crystal & symmetry & system & method & remark & result & expt. \\
\hline
CuAu-ordered GaAlAs2 & P-4m2 & S on As's site, an ordered alloy & DD-RSH-CAM & a less sure level; may be too deep; this method missed its lab check & (0/+1) CTL above the VBM 1.83 eV; donor ionization energy (0/+1) 0.21 eV & - \\
4H-carborundum & - & carbon-site calcium, at the 2b Wyckoff position with 4 Si nearest neighbours, average distance 1.88 Å & DD-RSH-CAM & a charge may not be stable & (+1/+2) CTL above the VBM 1.78 eV; (+1/+2) CTL below the CBM 1.56 eV; (0/+1) CTL above the VBM 2.00 eV; donor ionization energy (0/+1) 1.34 eV; (−2/−1) CTL above the VBM 3.12 eV; (−2/−1) CTL below the CBM 0.22 eV & - \\
zinc-blende indium(III) arsenide & F-43m & arsenic-site silicon & HSE06 hybrid DFT & spin-orbit coupling matters here, and is left out; may be too deep; this method missed its lab check & acceptor ionization energy (−1/0) 0.18 eV; (−1/0) CTL below the CBM 0.25 eV & InAs (F-43m): defect level above the valence band = 0.02 eV (for Si, acceptor); InAs (zincblende, F-43m): defect level above the valence band = 0.02 eV (for Si, shallow acceptor) \\
trigonal LN & - & tungsten interstitial & HSE06 hybrid DFT & a lower state may be missing; spin-orbit coupling matters here, and is left out; less sure for a partly filled d or f shell; a charge may not be stable; the host's gap is unsure; the guest may have taken a host atom's site; this method missed its lab check & (+4/+5) CTL above the VBM 3.71 eV; (+4/+5) CTL below the CBM 1.52 eV; (+3/+4) CTL above the VBM 3.74 eV; (+3/+4) CTL below the CBM 1.49 eV; (+2/+3) CTL above the VBM 3.95 eV; (+2/+3) CTL below the CBM 1.28 eV & - \\
ZnInGaO4 (IGZO) & R3m & indium-site rhenium & r2SCAN with HSE06 band edges & spin-orbit coupling matters here, and is left out; less sure for a partly filled d or f shell; an unsure finite-size correction; the host's gap may be too narrow & (+3/+4) CTL above the VBM 0.47 eV; (+3/+4) CTL below the CBM 2.56 eV & - \\
a vacancy of W beside a vacancy of S in free-standing monolayer 2H-WS2 & - & - & HSE06 hybrid DFT & a charge is only barely stable; such values missed their lab check & (−2/−1) CTL above the VBM 2.31 eV; (−2/−1) CTL below the CBM 0.05 eV; defect level ε(-1/-2) with respect to the vacuum level -3.80 eV & - \\
trigonal yttrium oxide fluoride & - & fluorine-site nitrogen & HSE06 hybrid DFT & the carriers may be the host's own; a charge may not be stable; the host's gap may be too narrow & (+3/+4) CTL above the VBM 1.28 eV; (+3/+4) CTL below the CBM 5.35 eV & - \\
monoclinic zirconium oxide & - & oxygen-site nitrogen, at the 4e position, surrounded by 3 zirconium and 1 oxygen atoms averaging 2.21 Å away & r2SCAN with HSE06 band edges & a charge may not be stable; the host's gap may be too narrow; this method missed its lab check & (+2/+3) CTL above the VBM 1.41 eV; (+2/+3) CTL below the CBM 3.79 eV & - \\
c-elemental silicon & - & pair made of a hydrogen interstitial and a single vacancy, total magnetic moment 1 μB for q = 0 and 2 μB for q = -1 & HSE06 hybrid DFT & the spin is unsure & acceptor ionization energy (−1/0) 0.79 eV; (−1/0) CTL below the CBM 0.35 eV & - \\
chlorine adatom on free-standing single-layer 1T-ZrSe2 & - & - & rev-vdW-DF2 & a shallow level, mostly set by the cell's size; depends on the cell's size; one charge is never the lowest in HSE06 (negative U); such values missed their lab check & acceptor ionization energy (−1/0) 0.15 eV; (−1/0) CTL below the CBM 0.30 eV; defect level ε(0/-1) with respect to the vacuum level -5.61 eV & - \\
β-Si3N4 & P63/m & interstitial H & r2SCAN with HSE06 band edges & a lower state may be missing; the host's gap may be too narrow & (−1/+1) CTL above the VBM 3.36 eV; (−1/+1) CTL below the CBM 2.41 eV & - \\
HfZrO4 & Pc & W on Hf's site next to interstitial O, an ordered alloy, in its lowest form at each charge & DD-r2SCAN & not checked against measurements & acceptor ionization energy (−1/0) 3.71 eV; pressure dependence of the (0/-1) level above EV, d(ET − EV)/dP 0 meV/GPa; pressure derivative of the (0/-1) level depth below the conduction-band minimum 13 meV/GPa & - \\